DFT results

When monoclinic C3H9Cl3GaOP [Cc, monoclinic] is calculated with r2SCAN+rVV10 and r2SCAN (remark: signs depend on the cell's orientation), the piezoelectric stress constant (e31) is -0.02 C m⁻², the piezoelectric stress constant (e32) is -0.05 C m⁻², the piezoelectric stress constant (e33) is -0.18 C m⁻² and the piezoelectric stress constant (e35) is 0.07 C m⁻².
When cubic Ga8As7P [F-43m, cubic] is calculated with r²SCAN (remark: signs depend on the cell's orientation), the piezoelectric stress constant (e14) is 0.23 C m⁻².
When triclinic Ge7Si25 [P1, triclinic] is calculated with r²SCAN (remark: signs depend on the cell's orientation), the piezoelectric stress constant (e31) is 0.00 C m⁻², the piezoelectric stress constant (e32) is 0.00 C m⁻², the piezoelectric stress constant (e33) is 0.00 C m⁻², the piezoelectric stress constant (e34) is 0.00 C m⁻², the piezoelectric stress constant (e35) is 0.00 C m⁻² and the piezoelectric stress constant (e36) is 0.00 C m⁻².
When hexagonal La3WO6(BO3) [P63, hexagonal] is calculated with r²SCAN (remark: signs depend on the cell's orientation), the piezoelectric stress constant (e14) is -0.14 C m⁻², the piezoelectric stress constant (e15) is 0.46 C m⁻², the piezoelectric stress constant (e31) is 1.71 C m⁻² and the piezoelectric stress constant (e33) is 2.78 C m⁻².
When orthorhombic Be2PN3 [Cmc21, orthorhombic] is calculated with r²SCAN (remark: signs depend on the cell's orientation), the piezoelectric stress constant (e15) is 0.12 C m⁻², the piezoelectric stress constant (e24) is 0.20 C m⁻², the piezoelectric stress constant (e31) is 0.08 C m⁻², the piezoelectric stress constant (e32) is 0.01 C m⁻² and the piezoelectric stress constant (e33) is -0.04 C m⁻².
We ran r²SCAN on Pb3GeO5 [P21] (remark: signs depend on the cell's orientation) and found that its piezoelectric stress constant (e34) is -0.22 C m⁻² and its piezoelectric stress constant (e36) is 0.13 C m⁻².
When orthorhombic Sr2InGaS5 [Cmc21, orthorhombic] is calculated with r²SCAN (remark: signs depend on the cell's orientation), the piezoelectric stress constant (e15) is 0.08 C m⁻², the piezoelectric stress constant (e24) is 0.10 C m⁻², the piezoelectric stress constant (e31) is -0.04 C m⁻², the piezoelectric stress constant (e32) is 0.55 C m⁻² and the piezoelectric stress constant (e33) is 0.02 C m⁻².
We ran r²SCAN on Lu3Y13O24 [C2] (remark: signs depend on the cell's orientation) and found that its piezoelectric stress constant (e34) is 0.03 C m⁻² and its piezoelectric stress constant (e36) is -0.01 C m⁻².
We ran r2SCAN and HSE06 on tetragonal Sr2CuSi2O7 [P-421m, tetragonal] (remark: signs depend on the cell's orientation) and found that its piezoelectric stress constant (e14) is 0.22 C m⁻² and its piezoelectric stress constant (e36) is -0.23 C m⁻².
When triclinic SbSeS5 [P1, triclinic] is calculated with r2SCAN+rVV10 and r2SCAN (remark: signs depend on the cell's orientation), the piezoelectric stress constant (e11) is 0.29 C m⁻², the piezoelectric stress constant (e12) is 0.11 C m⁻², the piezoelectric stress constant (e13) is 0.06 C m⁻², the piezoelectric stress constant (e14) is -0.04 C m⁻², the piezoelectric stress constant (e15) is -0.05 C m⁻² and the piezoelectric stress constant (e16) is 0.00 C m⁻².
When Sr3Fe3TaSi2O14 [P321] is calculated with r2SCAN+U and HSE06 (remark: signs depend on the cell's orientation), the piezoelectric stress constant (e11) is -0.43 C m⁻² and the piezoelectric stress constant (e14) is 0.04 C m⁻².
We ran r²SCAN on ZnSnP2 [P-4m2] (remark: signs depend on the cell's orientation) and found that its piezoelectric stress constant (e15) is 0.02 C m⁻² and its piezoelectric stress constant (e31) is -0.01 C m⁻².